[HSE06+D3] ordered Hf0.5Zr0.5S3 [No. 6]: formation energy per atom = -1.42 eV atom⁻¹
[DFT-r2SCAN] Sc7Ti2TaN10 [P-1]: formation energy per atom = -2.07 eV atom⁻¹
[DFT-r2SCAN] Ba9Pb16Zr6Ti2O25Se2S14 [No. 42]: formation energy per atom = -2.28 eV atom⁻¹
[HSEsol] Mg2InO(OH)3 [No. 11]: formation energy per atom = -1.76 eV atom⁻¹
[DFT-r2SCAN] NaPt2Cd3 [P6/mmm]: formation energy per atom = -0.28 eV atom⁻¹
[vdW-DF-cx] sodium palladium carbide Na2PdC2 [No. 164]: formation energy per atom = 0.07 eV atom⁻¹
[DFT-r2SCAN] Ti3RuOs2 [P-3m1]: formation energy per atom = -0.82 eV atom⁻¹
[DFT-r2SCAN] calcium cobalt oxide CaCo2O4 [No. 174], nonmagnetic calculation: formation energy per atom = -1.84 eV atom⁻¹
[DFT-r2SCAN] Li2LaScMg2Sb4 [P-3m1]: formation energy per atom = -0.88 eV atom⁻¹
[r2SCAN+rVV10] lithium zirconium sulfide LiZr4S7 [No. 164]: formation energy per atom = -1.77 eV atom⁻¹
[DFT-r2SCAN] ZnSi2C2 [No. 166]: formation energy per atom = 0.08 eV atom⁻¹
[DFT-r2SCAN] bismuth aluminum sulfide BiAlS3 [No. 62]: formation energy per atom = -0.82 eV atom⁻¹